Computed values

* CH2C(CH)OH* → CH2C(CH)O* + H* on Ru(10-15): rev-vdW-DF2 (remark: this method missed its lab check) barrier height from the adsorbed reactant to the transition state 0.39 eV
* Si(100)(2×1) with 0.5 ML OH and 0.5 ML H paired on each dimer, with OH confined to one side of the row, surface Si atom (bonded to H and 2 Si, and to C of the adsorbate; 1.4 Å below the adsorbate-free surface's top heavy atom) beside reacted hexafluoroacetylacetone (enol) (inserted into a surface Si-Si bond), adsorbate coverage of 0.85 per nm²: r2SCAN+rVV10 (remark: other products may be lower) Si–H bond length 1.49 Å, silicon–silicon bond length 2.36 Å, Si–C bond length to the adsorbate 1.97 Å
* electron-induced loss of a singly charged hydrogen cation from gas-phase CH2FCN leaving neutral CHFCN and 2 free electrons, parent molecule: fluoroacetonitrile: CCSD(T)//ωB97X-D3(BJ) thermochemical threshold at 0 K 17.55 eV
* zinc-blende indium arsenide, germanium at the indium position (Ge_In), in the q = +1 charge state: r2SCAN separation between the germanium atom and each of its 4 nearest arsenic atoms 2.49 Å